Ru3Rh3Co2 (R-3m), (11-20) surface, 4.0 Å film by SevenNet-l3i5 (machine-learned potential) → specific surface energy 2.45 J m⁻²
Fe6PdNi5 (Cmmm), (010) surface, 5.3 Å film by PBEsol → specific surface energy 2.79 J m⁻²
SrPt2Ge (P63/mmc), (10-10) surface, 11.3 Å film by HSE06 (remark: doubtful: it includes the strain energy of another functional's geometry) → specific surface energy 1.29 J m⁻²
Ag3Cu4 (Cm), (010) surface, 4.1 Å film by PET-OMAD-S (machine-learned potential) → specific surface energy 1.54 J m⁻²
Au2Cu8Ge (C2/m), (100) surface, 12.6 Å film by r2SCAN → specific surface energy 1.22 J m⁻²
Cu2GeS3 (Imm2), (010) surface, 11.0 Å film by PET-OMat-S (machine-learned potential) → specific surface energy 0.28 J m⁻²
HfZr2TiN4 (P4mm), (110) surface, 11.2 Å film by MS-PBEl (remark: doubtful: it includes the strain energy of another functional's geometry) → specific surface energy 1.29 J m⁻²
Nb3Mo2Ru (Cmmm), (010) surface, 20.2 Å film by HISS (remark: doubtful: it includes the strain energy of another functional's geometry) → specific surface energy 3.05 J m⁻²
HgGa4As4S (R3m), (11-20) surface, 6.0 Å film by MACE-MPA-0 (machine-learned potential) → specific surface energy 0.48 J m⁻²
AuBi2Sb (R-3m), (10-10) surface, 3.7 Å film by r2SCAN+D4+SOC (remark: doubtful: it includes the strain energy of another functional's geometry) → specific surface energy 0.43 J m⁻²
Sc2V2O7 (C2/m), (010) surface, 8.9 Å film by MACE-MPA-0 (machine-learned potential) → specific surface energy 1.15 J m⁻²
Te (Pm-3m), (001) surface, 9.5 Å film by SevenNet-0 (machine-learned potential) (remark: doubtful: the cells may differ in a second way, such as a distortion that only some of them made, so their differences needn't come from the stated change) → specific surface energy 0.07 J m⁻²
Nb2Co (I4/mcm), (101) surface, 3.8 Å film by HSE06 (remark: doubtful: it includes the strain energy of another functional's geometry) → specific surface energy 2.71 J m⁻²
V4Ru4Ir5 (I4/m), (100) surface, 9.7 Å film by PET-MAD-S 1.6 (machine-learned potential) → specific surface energy 3.35 J m⁻²
Hf4AuSnN2 (P-6m2), (11-20) surface, 6.5 Å film by r2SCAN+SOC (remark: doubtful: it includes the strain energy of another functional's geometry) → specific surface energy 1.76 J m⁻²
V8Mo (I4/mmm), (100) surface, 13.4 Å film by r2SCAN → specific surface energy 2.71 J m⁻²
Ti4MoIr5 (P4/mmm), (110) surface, 8.1 Å film by N12 (remark: doubtful: it includes the strain energy of another functional's geometry) → specific surface energy 2.65 J m⁻²
Pt3Ni7 (Pmm2), (110) surface, 4.2 Å film by r2SCAN → specific surface energy 1.90 J m⁻²
TaNb2As (I-4), (110) surface, 14.5 Å film by PBEsol → specific surface energy 1.99 J m⁻²
Fe4CoAl (P4/mmm), (110) surface, 7.9 Å film by r2SCAN → specific surface energy 2.22 J m⁻²
Zr2RuPd (P4/mmm), (110) surface, 4.6 Å film by r2SCAN → specific surface energy 1.52 J m⁻²
Ba4Bi2S (C2/m), (110) surface, 8.9 Å film by WC → specific surface energy 0.41 J m⁻²
NbW (Amm2), (110) surface, 8.3 Å film by SevenNet-l3i5 (machine-learned potential) → specific surface energy 3.50 J m⁻²
Ti2Se (C2/m), (001) surface, 9.1 Å film by PET-OMat-S (machine-learned potential) → specific surface energy 0.53 J m⁻²